{"compound": "amorphous InGaZnO4 with a low mass density of 5.53 g cm⁻³", "system": "H atom (neighbours Zn at 1.80 Å (which has 3 O), In at 1.87 Å (4 O); nearest O at 2.79 and 2.91 Å) at an O vacancy holding one H (charge 0; as H on metal; the missing O was bonded to 2 In and 1 Zn; nearest metals Zn at 1.9 Å, In at 2.2 Å, In at 2.2 Å, In at 3.2 Å and Zn at 3.2 Å)", "method": "HSE06 on r2SCAN geometries", "remark": "a learned potential made the glass; it may ionize in a larger cell; this form is never the stable one in HSE06", "net s spin on the atom (in its PAW sphere) [electrons]": 0.009}
{"compound": "a-InGaZnO (In:Ga:Zn = 4:1:1)", "system": "In atom (neighbours O at 2.03, 2.10, 2.14, 2.24 and 2.35 Å; nearest metal In at 2.83 Å; 2.26 Å from the defect) at an O vacancy (charge +1; the missing O was bonded to 3 In; nearest metals In at 1.8 Å, In at 2.3 Å, In at 2.7 Å, In at 3.8 Å and In at 3.9 Å)", "method": "HSE06 on r2SCAN geometries", "remark": "a learned potential made the glass; it may ionize in a larger cell; this form is never the stable one in HSE06", "net s spin on the atom (in its PAW sphere) [electrons]": 0.049, "net p spin on the atom (in its PAW sphere) [electrons]": 0.029, "net d spin on the atom (in its PAW sphere) [electrons]": 0.008}
{"compound": "amorphous Ga-Zn-O with Ga:Zn = 2:1", "system": "Zn atom (neighbours O at 1.89, 1.95, 1.97 and 2.01 Å; nearest metal Zn at 3.01 Å; 4.72 Å from the defect) at an O vacancy holding one H (charge 0; as H on metal; the missing O was bonded to 3 Ga; nearest metals Ga at 1.7 Å, Ga at 1.9 Å, Ga at 2.2 Å, Zn at 3.1 Å and Ga at 3.1 Å)", "method": "HSE06 on r2SCAN geometries", "remark": "a learned potential made the glass; this form is never the stable one in HSE06", "net s spin on the atom (in its PAW sphere) [electrons]": 0.003, "net p spin on the atom (in its PAW sphere) [electrons]": 0.003, "net d spin on the atom (in its PAW sphere) [electrons]": 0.002}
{"compound": "a-InGaZnO (In:Ga:Zn = 1:3:2)", "system": "Zn atom (neighbours O at 1.93, 1.99, 2.06, 2.11 and 2.14 Å; nearest metal Ga at 2.81 Å; 4.71 Å from the defect) at an O vacancy (charge +1; the missing O was bonded to 2 Ga and 1 Zn; nearest metals Ga at 1.6 Å, Zn at 1.9 Å, Ga at 2.5 Å, Ga at 3.0 Å and In at 3.5 Å)", "method": "HSE06 on r2SCAN geometries", "remark": "a learned potential made the glass; it may ionize in a larger cell; this form is never the stable one in HSE06", "net s spin on the atom (in its PAW sphere) [electrons]": 0.005, "net p spin on the atom (in its PAW sphere) [electrons]": 0.002, "net d spin on the atom (in its PAW sphere) [electrons]": 0.001}
{"compound": "amorphous In-Ga-O with In:Ga = 1:5", "system": "In atom (neighbours O at 2.09, 2.11, 2.17, 2.18 and 2.24 Å; nearest metal Ga at 3.10 Å; 2.15 Å from the defect) at an O vacancy (charge +1; the missing O was bonded to 1 In and 2 Ga; nearest metals Ga at 1.8 Å, Ga at 2.0 Å, In at 2.1 Å, Ga at 3.6 Å and Ga at 3.6 Å)", "method": "LAK on r2SCAN geometries", "remark": "a learned potential made the glass; this form is never the stable one in HSE06", "net s spin on the atom (in its PAW sphere) [electrons]": 0.015, "net p spin on the atom (in its PAW sphere) [electrons]": 0.014, "net d spin on the atom (in its PAW sphere) [electrons]": 0.008}
{"compound": "am-Ga2O3", "system": "Ga atom (neighbours O at 1.84, 1.85, 1.86 and 1.95 Å; nearest metal Ga at 2.95 Å; 2.09 Å from the defect) at an O vacancy (charge +1; the missing O was bonded to 4 Ga; nearest metals Ga at 1.7 Å, Ga at 2.1 Å, Ga at 2.2 Å, Ga at 2.3 Å and Ga at 3.3 Å)", "method": "LAK on r2SCAN geometries", "remark": "a learned potential made the glass; this form is never the stable one in HSE06", "net s spin on the atom (in its PAW sphere) [electrons]": 0.004, "net p spin on the atom (in its PAW sphere) [electrons]": 0.007, "net d spin on the atom (in its PAW sphere) [electrons]": 0.008}
{"compound": "amorphous Ga-Zn-O with Ga:Zn = 5:1", "system": "O atom (neighbours Ga at 1.84 Å (which has 4 O), Ga at 1.89 Å (3 O), Ga at 1.94 Å (5 O); 2.78 Å from the defect) at an O vacancy (charge +1; the missing O was bonded to 3 Ga; nearest metals Ga at 1.6 Å, Ga at 2.3 Å, Ga at 2.5 Å, Ga at 2.9 Å and Ga at 3.3 Å)", "method": "r2SCAN meta-GGA", "remark": "a learned potential made the glass; it may ionize in a larger cell; this form is never the stable one in HSE06", "net s spin on the atom (in its PAW sphere) [electrons]": 0.008, "net p spin on the atom (in its PAW sphere) [electrons]": 0.028}
{"compound": "amorphous Ga-Zn-O with Ga:Zn = 1:5", "system": "O atom (neighbours Zn at 1.91 Å (which has 3 O), Zn at 2.01 Å (4 O), Zn at 2.05 Å (4 O), Zn at 2.08 Å (4 O); 3.82 Å from the defect) at an O vacancy holding one H (charge 0; as H on metal; the missing O was bonded to 5 Zn; nearest metals Zn at 2.0 Å, Zn at 2.2 Å, Zn at 2.2 Å, Zn at 2.4 Å and Zn at 2.4 Å)", "method": "r2SCAN meta-GGA", "remark": "a learned potential made the glass; it may ionize in a larger cell; this form is never the stable one in HSE06", "net s spin on the atom (in its PAW sphere) [electrons]": 0.005, "net p spin on the atom (in its PAW sphere) [electrons]": 0.051}
{"compound": "a-InGaZnO (In:Ga:Zn = 1:3:6)", "system": "H atom (neighbours Zn at 1.74 Å (which has 3 O), Zn at 1.75 Å (3 O); nearest O at 2.42 and 2.45 Å) with the most spin in its sphere at interstitial H (charge 0; as H on metal; nearest metals Zn at 1.7 Å, Zn at 1.7 Å, Ga at 2.8 Å, Zn at 2.8 Å and Zn at 3.1 Å)", "method": "LAK on r2SCAN geometries", "remark": "a learned potential made the glass; the structure isn't a minimum in HSE06; this form is never the stable one in HSE06", "net s spin on the atom (in its PAW sphere) [electrons]": 0.163}
{"compound": "amorphous In-Zn-O with In:Zn = 1:2", "system": "In atom (neighbours O at 2.12, 2.14, 2.18, 2.23, 2.31 and 2.32 Å; nearest metal Zn at 3.00 Å; 4.84 Å from the defect) at an O vacancy (charge +1; the missing O was bonded to 2 In and 2 Zn; nearest metals In at 2.0 Å, Zn at 2.3 Å, Zn at 2.5 Å, In at 2.7 Å and Zn at 3.2 Å)", "method": "r2SCAN meta-GGA", "remark": "a learned potential made the glass; it may ionize in a larger cell; this form is never the stable one in HSE06", "net s spin on the atom (in its PAW sphere) [electrons]": 0.002, "net p spin on the atom (in its PAW sphere) [electrons]": 0.000, "net d spin on the atom (in its PAW sphere) [electrons]": 0.001}
{"compound": "a-InGaZnO (In:Ga:Zn = 1:1:2)", "system": "O atom (neighbours Ga at 1.88 Å (which has 4 O), Zn at 2.06 Å (4 O), In at 2.11 Å (5 O); 2.51 Å from the defect) at an O vacancy holding two H (charge +1; as two H on metals; the missing O was bonded to 1 Ga and 2 Zn; nearest metals Ga at 1.9 Å, Zn at 2.0 Å, Zn at 2.2 Å, Zn at 3.2 Å and Ga at 3.3 Å)", "method": "LAK on r2SCAN geometries", "remark": "a learned potential made the glass; the structure isn't a minimum in HSE06; this form is never the stable one in HSE06", "net s spin on the atom (in its PAW sphere) [electrons]": 0.002, "net p spin on the atom (in its PAW sphere) [electrons]": 0.074}
{"compound": "a-InGaZnO (In:Ga:Zn = 2:1:2)", "system": "Zn atom (neighbours O at 1.95, 1.99, 2.00 and 2.05 Å; H at 1.69 Å; nearest metal Zn at 2.96 Å; 1.69 Å from the defect) at interstitial H (charge 0; as H on metal; nearest metals Zn at 1.7 Å, In at 2.0 Å, Zn at 3.1 Å, In at 3.2 Å and Ga at 3.3 Å)", "method": "r2SCAN meta-GGA", "remark": "a learned potential made the glass; the structure isn't a minimum in HSE06; this form is never the stable one in HSE06", "net s spin on the atom (in its PAW sphere) [electrons]": -0.012, "net p spin on the atom (in its PAW sphere) [electrons]": -0.012, "net d spin on the atom (in its PAW sphere) [electrons]": 0.109}
{"compound": "amorphous In-Zn-O with In:Zn = 1:1", "system": "O atom (neighbours Zn at 2.00 Å (which has 5 O), In at 2.21 Å (6 O), In at 2.24 Å (6 O), Zn at 2.36 Å (6 O); 2.41 Å from the defect) at interstitial H (charge 0; as H on metal; nearest metals Zn at 1.7 Å, In at 2.1 Å, In at 2.4 Å, In at 3.0 Å and In at 3.3 Å)", "method": "r2SCAN meta-GGA", "remark": "a learned potential made the glass; the structure isn't a minimum in HSE06; this form is never the stable one in HSE06", "net s spin on the atom (in its PAW sphere) [electrons]": 0.004, "net p spin on the atom (in its PAW sphere) [electrons]": 0.137}
{"compound": "a-InGaZnO (In:Ga:Zn = 2:1:3)", "system": "In atom (neighbours O at 2.17, 2.18, 2.20, 2.20, 2.20 and 2.26 Å; nearest metal Zn at 3.16 Å; 5.67 Å from the defect) at an O vacancy holding one H (charge 0; as H on metal; the missing O was bonded to 2 In and 1 Zn; nearest metals Zn at 1.8 Å, In at 2.1 Å, In at 2.3 Å, In at 3.4 Å and Zn at 3.4 Å)", "method": "r2SCAN meta-GGA", "remark": "a learned potential made the glass; it may ionize in a larger cell; this form is never the stable one in HSE06", "net s spin on the atom (in its PAW sphere) [electrons]": 0.003, "net p spin on the atom (in its PAW sphere) [electrons]": 0.002, "net d spin on the atom (in its PAW sphere) [electrons]": 0.001}
{"compound": "amorphous In-Zn-O with In:Zn = 1:3", "system": "Zn atom (neighbours O at 1.92, 1.95 and 1.98 Å; H at 1.63 Å; nearest metal Zn at 2.82 Å; 1.63 Å from the defect) at an O vacancy holding two H (charge +1; as two H on metals; the missing O was bonded to 1 In and 3 Zn; nearest metals Zn at 1.9 Å, Zn at 2.1 Å, Zn at 2.2 Å, In at 2.4 Å and Zn at 3.0 Å)", "method": "LAK on r2SCAN geometries", "remark": "a learned potential made the glass; the structure isn't a minimum in HSE06; this form is never the stable one in HSE06", "net s spin on the atom (in its PAW sphere) [electrons]": 0.006, "net p spin on the atom (in its PAW sphere) [electrons]": 0.017, "net d spin on the atom (in its PAW sphere) [electrons]": 0.021}
{"compound": "amorphous In-Ga-Zn oxide (In:Ga:Zn = 1:1:4)", "system": "O atom (neighbours Zn at 1.97 Å (which has 5 O), Zn at 1.97 Å (4 O), Zn at 2.00 Å (4 O); H at 2.26 Å; 2.26 Å from the defect) with the most spin in its sphere at interstitial H (charge 0; as H on metal; nearest metals Zn at 1.8 Å, Zn at 1.9 Å, Zn at 2.9 Å, Zn at 2.9 Å and Ga at 3.2 Å)", "method": "HSE06 on r2SCAN geometries", "remark": "a learned potential made the glass; this form is never the stable one in HSE06", "net s spin on the atom (in its PAW sphere) [electrons]": 0.009, "net p spin on the atom (in its PAW sphere) [electrons]": 0.262}